barium bismuthate (BaBiO3) (R3)
functional: hybrid DFT (HSE06)
lowest ω_opt(Γ) (< 0 if imaginary): 87.03 1/cm

HgAs2 (Fmmm)
functional: PET-OMat-S (machine-learned potential)
enthalpy of formation: 0.3 eV per atom

cooperite (platinum(II) sulfide)
functional: DFT (r2SCAN)
remark: doubtful: two programs disagree under PBEsol
calculated energy band gap: 0.7 eV
measured: optical gap = 0.8 eV (298 K)

Fr2PI3Br2 (Cm)
functional: BEEF-vdW
maximum zone-centre vibrational frequency of the computational cell: 342.4 1/cm
energy relative to the composition-weighted average of Fr2PBr5 and Fr2PI5 in their I4mm forms: 5.169 meV atom⁻¹

CdTiSeO6 (P312), on the lattice of CdTiTeO6
functional: DFT (r2SCAN)
lowest ω_opt(Γ) (< 0 if imaginary): 79.26 1/cm

YMn2Cd (R3m)
functional: MACE-MPA-0 (machine-learned potential)
elastic stiffness coefficient c44: 47.64 GPa
ν_VRH: 0.303
polycrystalline longitudinal sound velocity: 4.205 km/s
aggregate shear-wave velocity VS: 2.237 km/s
ΘD (elastic): 273.9 K

FeTaCSe2 (P3m1)
functional: rVV10
enthalpy of formation: -0.4 eV per atom

Li3WO3F3 (R3)
functional: DFT-PBEsol
atomic volume: 10 Å³ per atom